Simulation summary

We ran HSE06 hybrid DFT on the O(i)⁰ defect in YBiO2F2 (space group P-4m2, No. 115) (24-atom cell) and found that its calculated largest gap near EF is 3.407 eV and its calculated highest occupied to lowest unoccupied eigenvalue gap is 3.407 eV.
We ran HSEsol on the Hf(Sn) defect in ordered chalcopyrite zinc tin phosphide (1 in 8) and found that its calculated largest gap near EF is 1.702 eV and its calculated highest occupied to lowest unoccupied eigenvalue gap is 1.702 eV. As measured, undoped ZnSnP2 (I-42d) has a band gap of 1.66 eV.